Simulation summary

DFT-r2SCAN predicts that PtAsTe [Pmn21, no. 31] (remark: without LO-TO splitting) has a highest optical phonon frequency at Γ of 225 1/cm.